## amorphous In-Ga-Zn-O (In:Ga:Zn = 2:1:1), In atom (bonded to 6 O at 2.11 to 2.44 Å) (the higher in coupling of 2 such), quenched structure 4, no defects
r2SCAN results
remark: such values missed their lab check, which had only other elements; a learned potential made the glass
quadrupole coupling constant C_Q of ¹¹⁵In: 54 MHz
quadrupole asymmetry parameter η: 0.82

## Si(001)-(2×1):Cl, reaction GeCl2(g) + Cl* → GeCl3* (insertion in a surface bond) at a surface Si atom, cell area 2.36 nm²
transition-state theory on r2SCAN+rVV10 results
remark: not checked against measurements
log10 of the rate constant (s⁻¹) for reaction from the adsorbed state at 800 °C: 7.7
log10 of the rate constant (s⁻¹) for reaction from the adsorbed state at 1000 °C: 8.3

## interstitial N at the 52.2° Σ75 asymmetric GB in bcc Mo with (3 -4 0)/(2 -11 10) planes, rank 2 among 147 sites, lowest MLIP energy first, solute density 0.67 nm⁻²
r2SCAN results
closest N-Mo approach: 2.08 Å
nitrogen solute charge by Bader partitioning: -1.55 e
Voronoi cell volume of the N solute: 9.9 Å^3

## LaHg3 in P63/mmc, r2SCAN structure
HSE06 results
ballistic-limit conductance per cross-sectional area, current crossing the (0001) plane: 0.467 ×10¹⁵ S/m²
ballistic-limit conductance per cross-sectional area, current crossing the (10-10) plane: 0.450 ×10¹⁵ S/m²
ballistic-limit conductance per cross-sectional area, current crossing the (11-20) plane: 0.459 ×10¹⁵ S/m²
ballistic-limit conductance per cross-sectional area, current crossing the (10-11) plane: 0.461 ×10¹⁵ S/m²

## aqueous reaction HF + H16Si10 (SMILES [SiH2]1[SiH]2[SiH2][SiH]3[SiH2][SiH]1[SiH2][SiH]([SiH2]2)[SiH2]3) → H15FSi10 (SMILES F[Si]12[SiH2][SiH]3[SiH2][SiH]([SiH2][SiH]([SiH2]3)[SiH2]1)[SiH2]2) + H2, 1 M undissociated species in pure water, implicit solvent only
LC-ωPBE-D3(BJ)/SMD//B3LYP-D4 results
remark: checked against only a few measurements; the continuum hydrates HF too weakly
G(products) − G(reactants) at 25 °C: -63.1 kJ/mol

## Ge–H bond-breaking reaction between the OH⁻ anion and the Ge model cluster GeH(GeH3)2-H with water as solvent, microsolvated by 6 additional H2O, c(etchant) = 1 mol/L, direct path without an adduct
r2SCAN-D4/SMD//B3LYP-D4 results
remark: this method missed its lab check
complexation free energy at 25 °C (reactant complex minus separated reactants): 28.3 kJ/mol
ΔG(INT) relative to isolated reactants (bond cleaved, new group on central atom, T = 25 °C): 105.4 kJ/mol
ΔG of TS2 vs. separated reactants (H transfer, 25 °C): 100.2 kJ/mol
free energy of the product complex with respect to the isolated reactants at 25 °C: 16.7 kJ/mol

## gaseous Ni(NH2), name: amidonickel
binary-encounter-Bethe (BEB) theory on Hartree-Fock orbitals with an ωB97M-V threshold results
remark: not checked against measurements; Hartree-Fock's electronic state may differ from DFT's
rate coefficient for ionization by electron impact (Maxwell–Boltzmann distribution, k_BT_e = 2 eV): 5.4e-16 m³/s
rate coefficient for ionization by electron impact (Maxwell–Boltzmann distribution, k_BT_e = 3 eV): 2.8e-15 m³/s
rate coefficient for ionization by electron impact (Maxwell–Boltzmann distribution, k_BT_e = 5 eV): 1.3e-14 m³/s
rate coefficient for ionization by electron impact (Maxwell–Boltzmann distribution, k_BT_e = 10 eV): 4.9e-14 m³/s

## the reaction Si2H6* → SiH3SiH2* + H* on Sc/Si-terminated ScSi(010) (axes c < a < b)
r2SCAN+rVV10//rev-vdW-DF2 results
remark: the same calculation in rev-vdW-DF2 missed its lab check
forward activation barrier from the adsorbed reactant: 0.27 eV
apparent activation barrier, referenced to the gas-phase reactant: -1.66 eV

## reaction H2O2 + GeH2(GeH3)2 → H2O + GeH(OH)(GeH3)2 in aqueous solution, 1 M undissociated species in pure water, implicit solvent only
ωB97M-V/C-PCM//B3LYP-D4 results
remark: checked against only a few measurements
G(products) − G(reactants) at 25 °C: -342.4 kJ/mol

## Lu,Ta:HfO2, orthorhombic Pbcn, 6.25% Lu + 6.25% Ta on cation sites, fully relaxed Hf28Lu2Ta2O64 supercell, one special quasi-random structure
LDA results
remark: not checked against measurements
energy difference from the polar Pca2_1 phase, E − E(Pca2_1): 117.6 meV per formula unit

## gaseous BH2(CF3), name: (trifluoromethyl)borane
ωB97X-D3(BJ) results
Hirshfeld charge on B: 0.20 e
Hirshfeld charge per H atom: -0.04 e
sum of Hirshfeld atomic charges over the CF3 group: -0.13 e

## Cu(111) with adsorbed Si(CH3)(CHCH2)
optB88-vdW//rev-vdW-DF2 results
remark: the same calculation in rev-vdW-DF2 missed its lab check
formation energy taking CH4(g), SiH4(g) and H2(g) as reference states: 2.23 eV

## quartz (silica) in P3221, No. 154, Sb_Si, q = 0, S = 1/2, approximately C1 symmetry
DD-PBE0 on HSE06 geometries results
total net spin on oxygen atoms: 0.60 electrons
total net spin on antimony atoms: 0.39 electrons
total net spin on silicon atoms: 0.00 electrons

## tungsten trioxide in P21/c, No. 14, B_i
HSE06 results
remark: a lower state may be missing; a further charge may be stable; this method missed its lab check
upper limit of the stable charge-state range: 3 e
lowest stable net charge: 0.00 e

## the gas-phase protolysis CoCp(CO)2 + N2H4 → Co(NH2NH)(CO)2 + CpH
ωB97X-D3(BJ) results
molar activation entropy from infinitely separated reactants along the singlet reaction path at 1 bar and 298 K: -163.4 J/(mol K)
zero-point energy correction to the activation enthalpy from separated reactants (singlet pathway): -11.8 kJ/mol

## thermal ALD of RhSi on Si-terminated MnP-type RhSi(011) (axes b < a < c) from [RhCl(PF3)2]2, then SiCl4, then H2, doses: 10 Pa for 2 s then 100 Pa for 10 s then 100 Pa for 10 s, with 5 s purges
a mean-field microkinetic model on optB88-vdW//rev-vdW-DF2 (worse than guessing on published processes) results
remark: this model missed its lab check; growth from the precursor alone may be false; saturation is unsure, as dense layers rebuild the surface; self-limited growth, off the film's composition
net growth per cycle (GPC) of Rh at 300 °C: 3.9 atoms/nm²
net growth per cycle (GPC) of Si at 300 °C: 0.00 atoms/nm²
net growth per cycle (GPC) of Rh at 400 °C: 10 atoms/nm²
net growth per cycle (GPC) of Si at 400 °C: 0.00 atoms/nm²

## clean Ru(0001), reaction [C6H17N2Si]* + TiCl4 → Cl* + [C6H17N2Si]TiCl3* at a full inhibitor layer of bis(dimethylamino)dimethylsilane (bound by SiMe2(NMe2)2 → SiC6H17N2* + ½ H2; 1.9 per nm²), surface cell area 1.57 nm²
optB88-vdW//r2SCAN+rVV10 results
remark: not checked against measurements; from a constrained structure, not a true saddle; the adsorbed precursor is ionized, so this holds only at about one per cell
barrier height measured from the adsorbed state: 0.44 eV

## amorphous SiBCN (hydrogen content 8 at.%, cell composition Si28B24N54C8H10), reaction B-C + H2 → B-H + H-C of one molecule with one B-C bond, single site chosen for low TS energy, bond length: 1.72 Å, attacked B coordination: 1 N + 2 C, leaving C coordination: 4 B, angles to the bond at that C: 87°, 109°, 119°
PBE0-D3(BJ) on r2SCAN+rVV10 geometries results
remark: barely checked against measurements; the glass is a bond-switching model; other bonds change too; this glass's gap and easiest reactions may be those of defects; probably about 0.2 eV too low, to judge by coupled cluster on molecules
E(TS) − E(free molecule) − E(empty glass): 0.30 eV
reaction barrier measured from the molecule's most stable state beside the bond: 0.47 eV

## wurtzite CoO(0001) with 5.7 bridging OH per nm² (a model of cobalt's native oxide), inhibitor layer of pyridine (bound by pyridine → pyridine*), 1.40 nm² cell, 0.7 molecules per nm²
transition-state theory on rev-vdW-DF2//r2SCAN+rVV10 results
remark: r2SCAN+rVV10 missed its lab check on layers' densities and losses; this layer may not form; this method nearly closes the oxide's gap
log10 of the molecular desorption rate constant in s⁻¹ at 150 °C: 6.1
log10 of the molecular desorption rate constant in s⁻¹ at 250 °C: 8.2
log10 of the molecular desorption rate constant in s⁻¹ at 350 °C: 9.5
log10 of the molecular desorption rate constant in s⁻¹ at 450 °C: 10.5

## Si(001)-(2×1):Cl, reaction Ge2H6(g) + Cl* → GeH3* + GeH3Cl(g) (exchange with a surface group; the two bonds swap partners) at a surface Ge atom next to Ge, 2.36 nm² supercell
r2SCAN+rVV10 results
zero-point energy correction to the activation energy from the adsorbed state: -0.02 eV
ZPE correction to the apparent activation barrier, measured from the separated reactants: -0.01 eV
ZPE correction to the adsorption energy of the unreacted adsorbed state: 0.01 eV
zero-point vibrational energy (ZPVE) correction to the reaction energy between separated reactants and separated products: 0.02 eV

## the 180° domain wall on (21-30) in wurtzite Zn0.500Mg0.500O, an IDB* with a kink every 2½ cells, whose step moves those kinks, one random arrangement of 216 sites
r2SCAN+rVV10 results
remark: not checked against measurements
domain wall formation energy per unit area: 182 mJ/m²

## reaction of OH⁻ with Ge(OSiH3)(SiH3)2-SiH3 in water, breaking the Ge–Si bond (cluster model of native-oxide-covered SiGe), with 3 extra explicit water molecules and 1 M etchant, via an associative route
r2SCAN-D4/SMD//B3LYP-D4 results
remark: this method missed its lab check; no saddle was found, so a constrained structure stands in for it
Gibbs free energy change ΔG on going from the separated reactants to the second TS (Ge–Si scission) at 25 °C: 107.6 kJ/mol

## SiMe3(NMe2) adsorbed on Ge(100)-(2×1), with one Cl on each dimer atom, coverage 0.78 per nm², intact
ωB97M-V//r2SCAN+rVV10 results
remark: not checked against measurements
adsorption energy E_ads (negative = exothermic): -0.47 eV

## bare Cu(111) versus amorphous SiO2 with 4.1 OH per nm², initial uptake of HfCl4 after the inhibitor 1,2,4-triazole (100 Pa; a full layer wherever it stays), precursor at 10 Pa
transition-state theory on r2SCAN+rVV10 (no better than guessing on published processes) results
remark: this method missed its lab check on sticking probabilities; first steps on ideal surfaces, not a film's selectivity; one patch of a glass that a learned potential made; the slab has a lower form; this approach missed its lab check on selectivity; uptake on Cu(111) is rough
log10 of the Cu(111)/SiO2 uptake rate ratio at 150 °C: 0.0
log10 of the Cu(111)/SiO2 uptake rate ratio at 250 °C: 0.0

## aqueous [Zn(NH3)4]²⁺, tetrahedral, singlet
B3LYP-D4/C-PCM with no outer waters results
r(N–H) for the most positive H: 1.024 Å
vibrational ZPE: 400.6 kJ/mol
harmonic wavenumber of the Zn–ligand breathing mode (symmetric stretch): 400 cm-1
ligancy of Zn: 4

## gas-phase reaction TiCl(NH2)3 → Ti(NH2)3 + Cl
PBE0-D3(BJ) results
Ti-Cl bond distance to the departing ligand in the reactant complex: 2.238 Å
overall Wiberg-Mayer bond order between the leaving ligand and the rest of the complex: 0.84
relaxed force constant of the dissociating bond: 209 N/m
Σq_Bader over the atoms of the leaving ligand, reactant state: -0.66 e
unrelaxed electronic dissociation energy: 491 kJ/mol

## gas-phase dissociative ionization e⁻ + GeCl3(acac) → GeCl2(acac)⁺ + Cl + 2 e⁻, acac: acetylacetonato
PBE0-D3(BJ)//ωB97X-D3(BJ) results
remark: not checked against measurements
minimum energy thermochemically required for the reaction at 0 K: 9.33 eV

## a-SiCN:H with 21 at.% H (modeled as Si46N32C26H28), one triplet O2 molecule, lowest-energy site in one cell, centered 2.13 Å from the nearest atom of the pristine glass, shortest contact O–H 2.39 Å
PBE0-D3(BJ) on r2SCAN+rVV10 geometries results
remark: not checked against measurements; the glass is a bond-switching model; bonds of the glass change; the search can miss sites where the gas takes an electron or reacts; for the intact gas, which may also react with the glass
solution energy E_sol (gas-phase reference, negative = bound): -0.13 eV

## cation-anion co-doped m-Hf0.5Zr0.5O2 (P21/c), Y on 6.25% of cation sites, F on 3.12% of anion sites, fully relaxed Hf15Zr15Y2O62F2 supercell, one special quasi-random structure
r2SCAN+rVV10 results
average AIM (Bader) charge of Y: 2.25 e
average AIM (Bader) charge of Hf: 2.72 e
average AIM (Bader) charge of Zr: 2.68 e
average AIM (Bader) charge of O: -1.36 e
average AIM (Bader) charge of F: -0.81 e

## wurtzite Al0.75Sc0.25N with Zn on 6.25% of the cation sites and compensating vacancies on 2.08% of the N sites, stress-free, one quasi-random Al33Sc12Zn3N47 cell, uniform polarization reversal through the layered hexagonal structure
LDA results
remark: not checked against measurements
ferroelectric switching barrier: 85.3 meV per formula unit
energy difference between the reversed and initial states at fixed dopant positions: 19.7 meV per formula unit

## additional gold atom in the amorphous Zr61Ni39 matrix, initial guess: largest voids, structure relaxed, mean across sites
r2SCAN results
remark: a learned potential made the glass
Bader charge of Au at the transition state of the easiest hop: -1.75 e
QTAIM atomic volume of Au at the saddle point of the hop with the smallest migration barrier: 26.4 Å^3
magnetic moment of Au at the easiest hop's saddle: 0.0 μB
d_min(Au–X), X = any atom, at the lowest-energy-barrier saddle point: 2.51 Å

## SrCu2As2 in I4/mmm, r2SCAN structure
r2SCAN + Boltzmann transport with a constant mean free path results
remark: this method missed its lab check
nH(295 K) from the magnitude of the mean Hall coefficient: 1.65 ×10²² cm⁻³
μH/λ at 295 K (mean free path λ in nm): 1.95 cm²/(V s)